Computed values

When LaFCl₂ [R3m] (+1% uniaxial deformation along [1-100]) is calculated with rSCAN, the hole mass (harmonic mean over directions) is 1.316 m_e.

We ran HISS on C₆H₁₀Cl₄N₄Pt [P-1] (under 1 GPa pressure) and found that its calculated band gap is 4.70 eV.